Calculated properties

Q: What does the Bethe-Salpeter equation for an X-ray absorption spectrum (on r²SCAN's bands) give for tetragonal LaZn₂PN₄ [I4̄2m, #121]?
A: The X-ray absorption cross section at the first maximum of the phosphorus K edge from the Bethe–Salpeter equation is 0.28 Mb.

Q: What does the Bethe-Salpeter equation for an X-ray absorption spectrum (on r²SCAN's bands) give for chalcopyrite magnesium silicon phosphide [I4̄2d, #122]?
A: The X-ray absorption cross section at the first maximum of the phosphorus K edge from the Bethe–Salpeter equation is 0.23 Mb.

Q: What does the Bethe-Salpeter equation for an X-ray absorption spectrum (on r²SCAN's bands) give for yavapaiite-type BaSn(PO₄)₂?
A: The X-ray absorption cross section at the first maximum of the phosphorus K edge from the Bethe–Salpeter equation is 0.71 Mb.